First-principles data

[TASK] O vacancy in the vicinity of the a-SiO₂/a-La₂O₃ interface, within a-La₂O₃, 2.2 Å beyond interface 2, first shell of 4 La (remark: one site in one model; a nearby site is lower; a lower state of another sort isn't counted; the same calculation in HSE06 missed its lab check): ε(+1/0) − E_VBM, a-La₂O₃ = 3.44 eV